Simulation summary

According to r2SCAN, SrAuGe$_{3}$ (I4mm, no. 107) has a colour CIELAB (L*) of 78, a colour CIELAB (a*) of 1, a colour CIELAB (b*) of -2 and a colour CIELAB (C*) of 2.